Relaxed structures from a DFT study of Si at the Σ13 (431)[-111] symmetric tilt grain boundary in fcc Cu

They can include metastable forms and reference structures, such as a clean host or a free molecule. Learned potentials proposed many of the starting structures, and made any amorphous part.

A periodic cell (204 Cu and 1 Si atoms), relaxed in r2SCAN with the first 30 atoms held:
205
Lattice="8.2576 5.2632 0 -2.0644 10.5264 0 0 0 24.3957" pbc="T T T"
Cu -0.011 1.46 0
Cu 4.099 2.841 0
Cu 1.796 4.2 0
Cu 4.048 5.269 0
Cu 2.053 6.723 0
Cu -0.03 8.105 0
Cu 6.164 8.105 0
Cu 3.86 9.463 0
Cu -0.081 10.531 0
Cu 6.112 10.532 0
Cu 4.118 11.986 0
Cu 5.925 14.727 0
Cu 0.014 5.767 1.167
Cu 6.208 5.767 1.167
Cu 2.079 11.029 1.167
Cu 2.089 2.034 1.319
Cu 4.154 7.297 1.319
Cu 6.218 12.56 1.319
Cu -0.046 3.351 1.593
Cu 2.018 8.614 1.593
Cu 4.084 13.877 1.593
Cu -0.046 3.351 22.803
Cu 2.018 8.614 22.803
Cu 4.084 13.877 22.803
Cu 2.089 2.034 23.076
Cu 4.154 7.297 23.076
Cu 6.218 12.56 23.076
Cu 0.014 5.767 23.229
Cu 6.208 5.767 23.229
Cu 2.079 11.029 23.229
Cu 4.126 4.698 2.201
Cu 0.003 9.96 2.21
Cu 6.192 9.955 2.204
Cu 0.053 0.887 2.372
Cu 2.115 6.167 2.382
Cu 4.179 11.415 2.38
Cu 0.014 7.599 2.749
Cu 6.204 7.594 2.733
Cu 2.075 12.86 2.741
Cu 2.03 3.763 3.048
Cu 4.094 9.015 3.066
Cu 6.16 14.273 3.058
Cu 0.016 5.15 3.501
Cu 6.206 5.134 3.491
Cu 2.081 10.407 3.51
Cu 2.083 1.334 3.792
Cu 4.145 6.596 3.786
Cu 6.213 11.846 3.789
Cu 0.002 2.727 4.09
Cu 2.067 7.992 4.132
Cu 4.128 13.235 4.114
Cu 4.114 4.127 4.539
Cu 6.182 9.379 4.548
Cu -0.01 9.393 4.562
Cu 0.011 0.289 4.822
Cu 2.077 5.571 4.842
Cu 4.143 10.813 4.851
Cu 0.014 6.981 5.203
Cu 6.199 6.97 5.168
Cu 2.075 12.238 5.199
Cu 2.061 3.14 5.528
Cu 6.184 13.631 5.537
Cu 4.122 8.387 5.564
Cu 0.001 4.54 5.9
Cu 6.184 4.512 5.886
Cu 2.065 9.799 5.933
Cu 4.123 5.968 6.232
Cu 0.002 11.239 6.247
Cu 6.2 11.207 6.242
Cu 0.01 2.127 6.526
Cu 2.079 7.385 6.62
Cu 4.142 12.614 6.596
Cu 4.12 3.526 6.948
Cu -0.008 8.788 6.98
Cu 6.185 8.773 6.968
Cu 2.056 4.956 7.3
Cu 4.121 10.197 7.334
Cu 6.176 15.441 7.253
Cu 0.023 6.372 7.611
Cu 6.182 6.354 7.556
Cu 2.088 11.641 7.624
Cu 2.087 2.54 7.998
Cu 6.204 12.992 8.009
Cu 4.13 7.768 8.059
Cu -0.012 3.933 8.332
Cu 4.1 14.391 8.323
Cu 2.049 9.172 8.394
Cu 4.097 5.348 8.656
Cu -0.009 10.627 8.656
Cu 6.179 10.606 8.676
Cu 0.009 1.536 8.884
Cu 2.104 6.753 9.125
Cu 4.189 12.014 9.138
Cu 4.129 2.912 9.424
Cu 0.001 8.148 9.438
Cu 6.175 8.161 9.427
Cu 6.148 14.76 9.676
Cu 2.015 4.346 9.773
Cu 4.079 9.595 9.803
Cu 6.159 5.741 9.89
Cu -0.004 5.785 9.957
Cu 2.071 11.078 9.976
Cu 2.122 1.928 10.563
Cu 4.192 7.145 10.633
Cu 6.258 12.427 10.659
Cu -0.004 3.253 10.837
Cu 2.044 8.476 10.883
Cu 4.094 13.751 10.888
Si -0.038 0.861 11.048
Cu 4.074 4.733 11.024
Cu -0.007 10.008 11.019
Cu 6.168 10.005 11.026
Cu 2.062 3.83 12.215
Cu 0.05 5.291 12.182
Cu 6.161 5.328 12.187
Cu 2.324 6.338 12.249
Cu 0.033 7.722 12.224
Cu 4.161 9.059 12.201
Cu 2.162 10.512 12.187
Cu 4.397 11.604 12.247
Cu 2.084 12.947 12.218
Cu 6.189 14.413 12.202
Cu 6.293 7.741 12.264
Cu 0.024 0.977 13.242
Cu 4.102 4.751 13.38
Cu 0.032 10.044 13.392
Cu 6.181 10.049 13.372
Cu 2.063 8.506 13.53
Cu 4.117 13.792 13.532
Cu 0.02 3.362 13.637
Cu 4.207 7.167 13.793
Cu 6.266 12.468 13.769
Cu 2.166 1.985 13.904
Cu 0.026 5.85 14.412
Cu 2.107 11.115 14.402
Cu 6.188 5.777 14.482
Cu 2.05 4.401 14.642
Cu 4.101 9.625 14.598
Cu 6.178 14.825 14.704
Cu 4.166 2.948 15.001
Cu 0.015 8.2 14.972
Cu 6.204 8.183 14.965
Cu 2.124 6.794 15.287
Cu 4.204 12.041 15.271
Cu 0.029 1.567 15.503
Cu 4.126 5.384 15.747
Cu 6.203 10.64 15.718
Cu -0.001 10.674 15.731
Cu 2.064 9.216 16.008
Cu 0.008 3.976 16.073
Cu 4.135 14.439 16.067
Cu 4.148 7.805 16.347
Cu 2.097 2.576 16.407
Cu 6.218 13.035 16.384
Cu 0.038 6.407 16.777
Cu 6.205 6.387 16.825
Cu 2.098 11.665 16.771
Cu 2.076 4.988 17.106
Cu 4.138 10.226 17.069
Cu 6.198 15.478 17.134
Cu 0.007 8.822 17.419
Cu 6.199 8.803 17.426
Cu 4.139 3.554 17.452
Cu 2.092 7.414 17.781
Cu 4.154 12.645 17.796
Cu 0.022 2.153 17.87
Cu 4.141 5.997 18.165
Cu 6.215 11.238 18.15
Cu 0.017 11.265 18.152
Cu 6.203 4.542 18.504
Cu 0.015 4.566 18.497
Cu 2.078 9.824 18.468
Cu 4.133 8.411 18.84
Cu 2.072 3.161 18.872
Cu 6.198 13.658 18.858
Cu 0.026 7.002 19.192
Cu 6.211 6.992 19.222
Cu 2.088 12.259 19.199
Cu 4.155 10.836 19.545
Cu 0.025 0.31 19.57
Cu 2.09 5.59 19.557
Cu 0.002 9.411 19.837
Cu 6.193 9.401 19.845
Cu 4.127 4.147 19.856
Cu 0.01 2.744 20.305
Cu 2.075 8.007 20.269
Cu 4.138 13.256 20.28
Cu 2.091 1.348 20.605
Cu 4.155 6.611 20.61
Cu 6.221 11.863 20.602
Cu 0.026 5.164 20.893
Cu 6.217 5.15 20.901
Cu 2.09 10.422 20.887
Cu 4.1 9.029 21.338
Cu 6.167 14.285 21.342
Cu 2.037 3.773 21.351
Cu 0.016 7.607 21.648
Cu 6.207 7.606 21.663
Cu 2.08 12.87 21.656
Cu 0.056 0.897 22.02
Cu 2.119 6.173 22.015
Cu 4.184 11.427 22.013
Cu 4.134 4.709 22.193
Cu 0.009 9.969 22.185
Cu 6.201 9.971 22.187

A periodic cell (203 Cu and 1 Si atoms), relaxed in r2SCAN with the first 30 atoms held:
204
Lattice="8.2576 5.2632 0 -2.0644 10.5264 0 0 0 24.3957" pbc="T T T"
Cu -0.011 1.46 0
Cu 4.099 2.841 0
Cu 1.796 4.2 0
Cu 4.048 5.269 0
Cu 2.053 6.723 0
Cu -0.03 8.105 0
Cu 6.164 8.105 0
Cu 3.86 9.463 0
Cu -0.081 10.531 0
Cu 6.112 10.532 0
Cu 4.118 11.986 0
Cu 5.925 14.727 0
Cu 0.014 5.767 1.167
Cu 6.208 5.767 1.167
Cu 2.079 11.029 1.167
Cu 2.089 2.034 1.319
Cu 4.154 7.297 1.319
Cu 6.218 12.56 1.319
Cu -0.046 3.351 1.593
Cu 2.018 8.614 1.593
Cu 4.084 13.877 1.593
Cu -0.046 3.351 22.803
Cu 2.018 8.614 22.803
Cu 4.084 13.877 22.803
Cu 2.089 2.034 23.076
Cu 4.154 7.297 23.076
Cu 6.218 12.56 23.076
Cu 0.014 5.767 23.229
Cu 6.208 5.767 23.229
Cu 2.079 11.029 23.229
Cu 4.13 4.705 2.213
Cu 0 9.969 2.213
Cu 6.194 9.968 2.213
Cu 0.048 0.904 2.393
Cu 2.114 6.166 2.393
Cu 4.177 11.429 2.393
Cu 0.011 7.603 2.752
Cu 6.204 7.602 2.752
Cu 2.075 12.865 2.751
Cu 2.03 3.76 3.071
Cu 4.093 9.023 3.071
Cu 6.157 14.287 3.069
Cu 0.016 5.153 3.514
Cu 6.207 5.151 3.518
Cu 2.08 10.415 3.514
Cu 2.081 1.341 3.804
Cu 4.146 6.604 3.803
Cu 6.21 11.867 3.802
Cu -0.001 2.734 4.137
Cu 2.063 7.995 4.137
Cu 4.126 13.259 4.136
Cu 4.113 4.136 4.565
Cu -0.015 9.403 4.565
Cu 6.179 9.401 4.564
Cu 0.009 0.309 4.866
Cu 2.075 5.571 4.864
Cu 4.139 10.835 4.865
Cu 0.008 6.99 5.211
Cu 6.203 6.989 5.212
Cu 2.072 12.25 5.213
Cu 2.054 3.138 5.572
Cu 4.118 8.402 5.573
Cu 6.181 13.666 5.565
Cu -0.005 4.546 5.935
Cu 6.185 4.54 5.942
Cu 2.061 9.807 5.933
Cu 4.128 5.981 6.258
Cu -0.001 11.247 6.264
Cu 6.194 11.246 6.259
Cu 0.01 2.131 6.625
Cu 2.072 7.386 6.627
Cu 4.135 12.652 6.632
Cu 4.114 3.536 6.991
Cu -0.012 8.804 6.981
Cu 6.182 8.804 6.983
Cu 2.047 4.953 7.335
Cu 4.114 10.229 7.34
Cu 6.173 15.481 7.335
Cu 0.012 6.389 7.634
Cu 6.203 6.389 7.627
Cu 2.073 11.649 7.634
Cu 6.199 13.058 8.042
Cu 2.069 2.53 8.069
Cu 4.127 7.796 8.056
Cu -0.02 3.925 8.395
Cu 2.044 9.179 8.384
Cu 4.103 14.451 8.409
Cu 4.098 5.384 8.674
Cu -0.032 10.634 8.683
Cu 6.173 10.644 8.68
Cu 0.029 1.509 9.116
Cu 2.094 6.768 9.132
Cu 4.156 12.04 9.162
Cu -0.016 8.191 9.443
Cu 6.177 8.197 9.437
Cu 4.125 2.913 9.467
Cu 2.01 4.357 9.809
Cu 4.075 9.623 9.8
Cu 6.125 14.895 9.814
Cu -0.007 5.824 9.987
Cu 6.183 5.852 9.98
Cu 2.033 11.05 9.975
Cu 2.093 1.904 10.612
Cu 4.167 7.186 10.602
Cu 6.235 12.445 10.591
Cu -0.041 3.219 10.884
Cu 2.036 8.505 10.875
Si 4.115 13.754 10.884
Cu 4.115 4.765 11.028
Cu -0.033 10.019 11.037
Cu 6.172 10.024 11.028
Cu 4.383 11.604 12.128
Cu 0.258 1.06 12.241
Cu 2.065 3.804 12.197
Cu 6.27 5.223 12.178
Cu 0.068 5.256 12.199
Cu 2.325 6.325 12.162
Cu 0.027 7.68 12.19
Cu 6.206 7.669 12.198
Cu 4.128 9.084 12.198
Cu 2.119 10.528 12.205
Cu 2.104 12.964 12.165
Cu 6.202 14.314 12.205
Cu 4.092 4.771 13.369
Cu -0.024 10.016 13.373
Cu 6.164 10.021 13.362
Cu -0.034 3.232 13.52
Cu 2.032 8.486 13.513
Cu 4.091 13.738 13.525
Cu 2.122 1.913 13.779
Cu 4.165 7.179 13.782
Cu 6.236 12.425 13.807
Cu -0.004 5.813 14.414
Cu 6.192 5.828 14.39
Cu 2.064 11.091 14.415
Cu 2.007 4.353 14.595
Cu 4.071 9.623 14.592
Cu 6.135 14.883 14.591
Cu 4.112 2.928 14.956
Cu -0.015 8.182 14.954
Cu 6.176 8.187 14.95
Cu 0.037 1.501 15.26
Cu 2.095 6.763 15.269
Cu 4.159 12.028 15.281
Cu 4.112 5.377 15.711
Cu -0.019 10.637 15.714
Cu 6.171 10.633 15.715
Cu -0.025 3.919 16.006
Cu 2.04 9.188 16
Cu 4.106 14.454 15.996
Cu 2.06 2.527 16.336
Cu 4.125 7.794 16.333
Cu 6.189 13.057 16.34
Cu 0.008 6.386 16.764
Cu 6.206 6.388 16.754
Cu 2.072 11.65 16.768
Cu 2.049 4.952 17.062
Cu 4.111 10.216 17.065
Cu 6.179 15.481 17.061
Cu 4.114 3.539 17.413
Cu -0.015 8.801 17.412
Cu 6.178 8.799 17.413
Cu 0.007 2.123 17.766
Cu 2.071 7.389 17.765
Cu 4.136 12.654 17.771
Cu 4.131 5.983 18.131
Cu 0 11.244 18.136
Cu 6.192 11.244 18.135
Cu -0.005 4.541 18.46
Cu 6.189 4.544 18.457
Cu 2.058 9.804 18.462
Cu 2.053 3.135 18.827
Cu 4.116 8.398 18.826
Cu 6.182 13.663 18.829
Cu 0.01 6.986 19.183
Cu 6.204 6.985 19.18
Cu 2.075 12.249 19.185
Cu 0.011 0.307 19.531
Cu 2.076 5.571 19.529
Cu 4.14 10.833 19.532
Cu 4.116 4.138 19.831
Cu -0.014 9.4 19.831
Cu 6.18 9.399 19.831
Cu 0 2.73 20.258
Cu 2.063 7.993 20.26
Cu 4.129 13.257 20.261
Cu 2.083 1.337 20.593
Cu 4.147 6.6 20.591
Cu 6.211 11.863 20.593
Cu 0.017 5.149 20.881
Cu 6.21 5.15 20.88
Cu 2.081 10.412 20.882
Cu 2.03 3.758 21.323
Cu 4.094 9.021 21.323
Cu 6.159 14.285 21.325
Cu 0.01 7.6 21.643
Cu 6.205 7.6 21.64
Cu 2.076 12.864 21.643
Cu 0.05 0.902 22.003
Cu 2.114 6.163 22.004
Cu 4.179 11.427 22.004
Cu 4.13 4.702 22.183
Cu 0.001 9.965 22.183
Cu 6.194 9.964 22.183

A periodic cell (203 Cu and 1 Si atoms), relaxed in r2SCAN with the first 30 atoms held:
204
Lattice="8.2576 5.2632 0 -2.0644 10.5264 0 0 0 24.3957" pbc="T T T"
Cu -0.011 1.46 0
Cu 4.099 2.841 0
Cu 1.796 4.2 0
Cu 4.048 5.269 0
Cu 2.053 6.723 0
Cu -0.03 8.105 0
Cu 6.164 8.105 0
Cu 3.86 9.463 0
Cu -0.081 10.531 0
Cu 6.112 10.532 0
Cu 4.118 11.986 0
Cu 5.925 14.727 0
Cu 0.014 5.767 1.167
Cu 6.208 5.767 1.167
Cu 2.079 11.029 1.167
Cu 2.089 2.034 1.319
Cu 4.154 7.297 1.319
Cu 6.218 12.56 1.319
Cu -0.046 3.351 1.593
Cu 2.018 8.614 1.593
Cu 4.084 13.877 1.593
Cu -0.046 3.351 22.803
Cu 2.018 8.614 22.803
Cu 4.084 13.877 22.803
Cu 2.089 2.034 23.076
Cu 4.154 7.297 23.076
Cu 6.218 12.56 23.076
Cu 0.014 5.767 23.229
Cu 6.208 5.767 23.229
Cu 2.079 11.029 23.229
Cu 4.129 4.702 2.212
Cu -0.001 9.965 2.212
Cu 6.194 9.966 2.214
Cu 0.05 0.902 2.392
Cu 2.114 6.162 2.392
Cu 4.178 11.428 2.393
Cu 0.01 7.601 2.754
Cu 6.204 7.6 2.753
Cu 2.074 12.863 2.752
Cu 2.03 3.756 3.074
Cu 4.093 9.02 3.074
Cu 6.157 14.284 3.068
Cu 6.208 5.149 3.514
Cu 0.016 5.151 3.516
Cu 2.079 10.412 3.511
Cu 2.08 1.334 3.812
Cu 4.145 6.599 3.804
Cu 6.211 11.864 3.804
Cu -0.001 2.731 4.134
Cu 2.063 7.989 4.136
Cu 4.127 13.257 4.136
Cu 4.115 4.135 4.565
Cu -0.015 9.398 4.566
Cu 6.179 9.396 4.565
Cu 0.01 0.304 4.866
Cu 2.075 5.567 4.867
Cu 4.141 10.832 4.864
Cu 0.009 6.991 5.218
Cu 6.2 6.983 5.211
Cu 2.07 12.247 5.21
Cu 2.053 3.131 5.573
Cu 4.121 8.393 5.573
Cu 6.181 13.661 5.571
Cu -0.004 4.544 5.935
Cu 6.189 4.541 5.936
Cu 2.073 9.796 5.92
Cu 4.127 5.977 6.264
Cu -0.002 11.239 6.281
Cu 6.192 11.239 6.26
Cu -0.006 2.137 6.615
Cu 2.07 7.384 6.631
Cu 4.127 12.647 6.624
Cu 4.111 3.533 6.987
Cu -0.016 8.809 6.998
Cu 6.176 8.8 6.988
Cu 2.046 4.941 7.337
Cu 4.112 10.218 7.337
Cu 6.182 15.481 7.339
Cu 0.008 6.385 7.631
Cu 6.198 6.387 7.632
Cu 2.068 11.646 7.632
Cu 2.059 2.512 8.077
Cu 4.118 7.799 8.064
Cu 6.172 13.032 8.052
Cu -0.024 3.917 8.398
Cu 2.031 9.193 8.4
Cu 4.104 14.448 8.387
Cu 4.098 5.377 8.683
Si -0.034 10.635 8.69
Cu 6.172 10.63 8.686
Cu 0.037 1.491 9.127
Cu 2.089 6.768 9.124
Cu 4.148 12.025 9.132
Cu -0.022 8.184 9.444
Cu 6.178 8.18 9.448
Cu 4.119 2.944 9.452
Cu 2.002 4.361 9.809
Cu 4.065 9.626 9.812
Cu 6.13 14.873 9.797
Cu -0.01 5.825 9.983
Cu 6.18 5.814 9.979
Cu 2.034 11.096 9.981
Cu 2.096 1.922 10.631
Cu 4.168 7.176 10.605
Cu 6.232 12.435 10.604
Cu -0.037 3.224 10.885
Cu 2.039 8.475 10.896
Cu 4.1 13.758 10.876
Cu 4.1 4.77 11.037
Cu -0.028 10.03 11.012
Cu 6.17 10.018 11.033
Cu 2.067 3.813 12.203
Cu 0.068 5.263 12.196
Cu 6.267 5.254 12.195
Cu 2.325 6.324 12.225
Cu 0.02 7.691 12.192
Cu 6.215 7.683 12.205
Cu 4.137 9.065 12.204
Cu 2.146 10.521 12.196
Cu 4.394 11.588 12.184
Cu 2.087 12.949 12.185
Cu 6.199 14.329 12.193
Cu 0.251 1.064 12.263
Cu 4.115 4.758 13.37
Cu -0.015 10.026 13.353
Cu 6.171 10.027 13.366
Cu -0.03 3.244 13.525
Cu 2.034 8.498 13.522
Cu 4.098 13.751 13.514
Cu 2.112 1.918 13.788
Cu 4.17 7.176 13.797
Cu 6.232 12.439 13.792
Cu -0.004 5.829 14.409
Cu 6.193 5.829 14.406
Cu 2.062 11.088 14.411
Cu 2.014 4.366 14.595
Cu 4.074 9.627 14.593
Cu 6.141 14.891 14.583
Cu -0.017 8.194 14.949
Cu 4.116 2.925 14.954
Cu 6.178 8.193 14.955
Cu 0.034 1.509 15.265
Cu 2.095 6.771 15.271
Cu 4.16 12.033 15.273
Cu 4.111 5.379 15.715
Cu -0.018 10.642 15.707
Cu 6.173 10.642 15.714
Cu -0.021 3.93 16.004
Cu 2.042 9.191 16.004
Cu 4.108 14.455 15.999
Cu 2.062 2.534 16.335
Cu 4.125 7.798 16.337
Cu 6.19 13.062 16.334
Cu 0.01 6.392 16.762
Cu 6.204 6.391 16.761
Cu 2.073 11.653 16.765
Cu 2.051 4.959 17.065
Cu 4.114 10.221 17.065
Cu 6.18 15.485 17.059
Cu 4.116 3.541 17.412
Cu -0.014 8.805 17.409
Cu 6.179 8.805 17.414
Cu 0.008 2.129 17.766
Cu 2.073 7.392 17.767
Cu 4.137 12.655 17.767
Cu 4.131 5.985 18.134
Cu 0.001 11.247 18.132
Cu 6.195 11.248 18.134
Cu -0.004 4.547 18.461
Cu 6.19 4.546 18.459
Cu 2.06 9.808 18.461
Cu 2.054 3.138 18.827
Cu 4.118 8.401 18.829
Cu 6.183 13.665 18.825
Cu 0.011 6.989 19.182
Cu 6.205 6.988 19.182
Cu 2.075 12.252 19.183
Cu 0.012 0.309 19.53
Cu 2.077 5.572 19.532
Cu 4.141 10.836 19.532
Cu 4.117 4.139 19.831
Cu -0.013 9.401 19.83
Cu 6.181 9.402 19.832
Cu 0 2.733 20.259
Cu 2.065 7.995 20.26
Cu 4.129 13.259 20.258
Cu 2.083 1.339 20.591
Cu 4.148 6.602 20.592
Cu 6.212 11.866 20.591
Cu 0.017 5.152 20.881
Cu 6.21 5.152 20.881
Cu 2.081 10.415 20.881
Cu 2.03 3.76 21.325
Cu 4.094 9.023 21.326
Cu 6.158 14.286 21.324
Cu 0.011 7.602 21.643
Cu 6.205 7.602 21.642
Cu 2.076 12.865 21.642
Cu 0.05 0.903 22.003
Cu 2.115 6.165 22.005
Cu 4.18 11.429 22.005
Cu 4.131 4.703 22.183
Cu 0.001 9.967 22.181
Cu 6.195 9.967 22.183

A periodic cell (203 Cu and 1 Si atoms), relaxed in r2SCAN with the first 30 atoms held:
204
Lattice="8.2576 5.2632 0 -2.0644 10.5264 0 0 0 24.3957" pbc="T T T"
Cu -0.011 1.46 0
Cu 4.099 2.841 0
Cu 1.796 4.2 0
Cu 4.048 5.269 0
Cu 2.053 6.723 0
Cu -0.03 8.105 0
Cu 6.164 8.105 0
Cu 3.86 9.463 0
Cu -0.081 10.531 0
Cu 6.112 10.532 0
Cu 4.118 11.986 0
Cu 5.925 14.727 0
Cu 0.014 5.767 1.167
Cu 6.208 5.767 1.167
Cu 2.079 11.029 1.167
Cu 2.089 2.034 1.319
Cu 4.154 7.297 1.319
Cu 6.218 12.56 1.319
Cu -0.046 3.351 1.593
Cu 2.018 8.614 1.593
Cu 4.084 13.877 1.593
Cu -0.046 3.351 22.803
Cu 2.018 8.614 22.803
Cu 4.084 13.877 22.803
Cu 2.089 2.034 23.076
Cu 4.154 7.297 23.076
Cu 6.218 12.56 23.076
Cu 0.014 5.767 23.229
Cu 6.208 5.767 23.229
Cu 2.079 11.029 23.229
Cu 4.131 4.705 2.212
Cu 0.001 9.969 2.213
Cu 6.196 9.969 2.214
Cu 0.05 0.906 2.392
Cu 2.114 6.166 2.392
Cu 4.179 11.429 2.392
Cu 0.012 7.603 2.751
Cu 6.206 7.604 2.753
Cu 2.077 12.866 2.75
Cu 2.031 3.761 3.071
Cu 4.096 9.023 3.069
Cu 6.16 14.289 3.069
Cu 0.019 5.154 3.516
Cu 6.21 5.153 3.514
Cu 2.081 10.415 3.512
Cu 2.083 1.341 3.801
Cu 4.148 6.604 3.801
Cu 6.213 11.869 3.803
Cu 0.001 2.736 4.139
Cu 2.065 7.996 4.134
Cu 4.13 13.262 4.132
Cu 4.118 4.139 4.562
Cu -0.013 9.403 4.564
Cu 6.182 9.403 4.566
Cu 0.012 0.311 4.862
Cu 2.079 5.573 4.865
Cu 4.141 10.836 4.86
Cu 0.013 6.991 5.212
Cu 6.205 6.989 5.212
Cu 2.075 12.254 5.207
Cu 2.057 3.141 5.569
Cu 4.12 8.401 5.566
Cu 6.185 13.669 5.567
Cu 6.192 4.548 5.936
Cu 0 4.55 5.939
Cu 2.06 9.807 5.929
Cu 4.134 5.983 6.26
Cu 0.002 11.25 6.258
Cu 6.197 11.25 6.26
Cu 0.01 2.131 6.627
Cu 2.075 7.391 6.626
Cu 4.14 12.658 6.618
Cu 4.121 3.545 6.982
Cu -0.011 8.806 6.985
Cu 6.186 8.802 6.985
Cu 2.056 4.961 7.336
Cu 4.117 10.218 7.322
Cu 6.181 15.488 7.331
Cu 0.017 6.397 7.636
Cu 6.21 6.391 7.636
Cu 2.077 11.654 7.621
Cu 2.064 2.537 8.055
Cu 4.133 7.79 8.052
Cu 6.196 13.065 8.057
Cu -0.013 3.931 8.395
Cu 2.042 9.185 8.386
Cu 4.116 14.454 8.398
Cu 4.118 5.381 8.685
Cu -0.022 10.643 8.677
Cu 6.185 10.639 8.673
Cu 0.035 1.514 9.126
Cu 2.104 6.775 9.133
Cu 4.159 12.027 9.095
Cu 4.115 2.929 9.433
Cu 6.184 8.191 9.45
Cu -0.015 8.194 9.455
Cu 2.02 4.371 9.807
Cu 4.079 9.609 9.773
Cu 6.156 14.899 9.807
Cu 0.002 5.832 9.991
Cu 6.2 5.821 9.993
Cu 2.048 11.078 9.963
Cu 2.11 1.926 10.592
Cu 4.183 7.184 10.614
Cu 6.224 12.442 10.599
Cu -0.028 3.248 10.874
Cu 2.048 8.514 10.879
Cu 4.113 13.737 10.878
Cu 4.127 4.76 11.031
Cu 0.016 10.042 11.035
Cu 6.175 10.042 11.03
Cu 0.269 1.077 12.167
Cu 2.08 3.804 12.197
Cu 6.278 5.25 12.207
Cu 0.094 5.262 12.207
Cu 2.34 6.33 12.164
Cu 0.039 7.69 12.185
Cu 6.224 7.687 12.187
Cu 4.156 9.101 12.197
Cu 2.23 10.567 12.203
Si 4.44 11.611 12.173
Cu 2.092 12.963 12.187
Cu 6.235 14.363 12.197
Cu 4.117 4.749 13.366
Cu 0.008 10.029 13.361
Cu 6.169 10.028 13.372
Cu -0.035 3.229 13.514
Cu 2.042 8.498 13.506
Cu 4.106 13.72 13.511
Cu 2.101 1.912 13.788
Cu 4.174 7.172 13.763
Cu 6.218 12.431 13.782
Cu -0.011 5.821 14.419
Cu 6.184 5.812 14.416
Cu 2.036 11.068 14.438
Cu 2.007 4.359 14.588
Cu 4.067 9.595 14.62
Cu 6.144 14.888 14.586
Cu -0.022 8.185 14.938
Cu 6.174 8.18 14.946
Cu 4.107 2.917 14.958
Cu 0.025 1.504 15.267
Cu 2.096 6.766 15.261
Cu 4.15 12.015 15.299
Cu 4.104 5.371 15.71
Cu -0.034 10.634 15.717
Cu 6.172 10.629 15.725
Cu -0.024 3.92 16.002
Cu 2.033 9.175 16.008
Cu 4.105 14.441 15.997
Cu 2.056 2.527 16.336
Cu 4.123 7.78 16.341
Cu 6.188 13.054 16.333
Cu 0.008 6.389 16.765
Cu 6.2 6.383 16.764
Cu 2.069 11.646 16.774
Cu 2.045 4.952 17.06
Cu 4.108 10.208 17.072
Cu 6.171 15.478 17.064
Cu 4.111 3.536 17.413
Cu -0.019 8.799 17.411
Cu 6.176 8.794 17.414
Cu 0.003 2.122 17.768
Cu 2.069 7.384 17.769
Cu 4.135 12.65 17.775
Cu 4.127 5.976 18.134
Cu -0.004 11.242 18.136
Cu 6.191 11.243 18.136
Cu -0.008 4.542 18.459
Cu 6.185 4.54 18.46
Cu 2.054 9.8 18.467
Cu 2.049 3.133 18.827
Cu 4.115 8.394 18.831
Cu 6.18 13.66 18.827
Cu 0.008 6.985 19.185
Cu 6.2 6.982 19.184
Cu 2.071 12.247 19.187
Cu 0.008 0.305 19.532
Cu 2.073 5.568 19.531
Cu 4.138 10.831 19.535
Cu 4.112 4.135 19.834
Cu -0.017 9.398 19.833
Cu 6.178 9.398 19.832
Cu -0.003 2.729 20.259
Cu 2.062 7.991 20.263
Cu 4.127 13.256 20.261
Cu 2.08 1.335 20.594
Cu 4.145 6.597 20.594
Cu 6.21 11.863 20.594
Cu 0.015 5.148 20.881
Cu 6.208 5.148 20.882
Cu 2.079 10.41 20.884
Cu 2.028 3.757 21.324
Cu 4.093 9.019 21.327
Cu 6.157 14.284 21.324
Cu 0.01 7.599 21.643
Cu 6.204 7.598 21.641
Cu 2.075 12.862 21.643
Cu 0.049 0.899 22.005
Cu 2.114 6.162 22.006
Cu 4.178 11.426 22.005
Cu 4.128 4.7 22.185
Cu -0.001 9.963 22.185
Cu 6.193 9.963 22.184
